Computed values

## ordered Zr$_{0.1875}$Ti$_{0.8125}$ in Amm2
r²SCAN results
rigidity modulus: 45.7 GPa
tensile modulus: 120 GPa
Poisson coefficient: 0.32
crystallographic density D$_x$: 5.03 g cm⁻³
bulk modulus B: 110 GPa
universal elastic anisotropy (A$_U$): 0.03

## NaBi$_3$O$_2$(AsO$_4$)$_2$ in P1
r²SCAN results
hole effective mass at 10° from [1$\bar{1}$1]: 1.1 m0
hole effective mass at 4° from [1$\bar{1}$$\bar{1}$]: 1.8 m0
effective mass of holes at 16° to the a-axis: 9.9 m0

## Nb$_9$MoO$_{25}$ in C2
r2SCAN+U results
μ$_{0M}$: 0.022 T
spin polarization ratio at the Fermi level: 73 %

## C$_8$H$_{14}$N$_4$O$_6$P$_2$ in P$\bar{1}$
r2SCAN+rVV10 results
energy separation ΔE to the next valence band: 0.18 eV

## Li$_2$CaThS$_4$ in P2/m
r²SCAN results
volume: 21.8 A^3/atom

## TlBa$_2$YF$_8$ in I$\bar{4}$m2
HSE06 results
calculated lowest direct bandgap: 6.01 eV
calculated band gap including spin-orbit coupling: 5.67 eV
calculated lowest direct energy gap with spin–orbit effects: 5.82 eV

## Mg$_2$Pd$_5$Au in Pbam
r²SCAN results
imaginary part of the dielectric constant due to interband transitions at 3 eV: 11
imaginary part of the dielectric constant due to interband transitions at 5 eV: 4.6

## Er3Ni19B10 in C2/m
r²SCAN results
resistivity–mean free path product along the worst axis: 25.9 ×10⁻¹⁶ Ω m²